Simulation summary

When OsCp2 adsorbed on bare Cu(111) (molecularly adsorbed at 1.14 per nm²) is calculated with r2SCAN+rVV10, the minimum non-bonding separation of adsorbate C from surface Cu is 2.84 angstrom.